DFT results

With r²SCAN+rVV10, we obtain for hydroxylated cubic bixbyite In2O3(111) (initial bridging OH density 3.4 nm⁻²) at an adsorbed HF coverage of 2.3 nm⁻² (simulation cell with a 1.78 nm² cross-section parallel to the surface) (remark: a rebuilt layer, which a real surface needn't reach; from a provisional projection) a mean ICOHP of the intact back bonds to O before the modification (surface In bonded to 1 F of the added atoms) of -3.59 eV and a mean ICOHP of the intact back bonds to O after the modification (surface In bonded to 1 F of the added atoms) of -3.31 eV.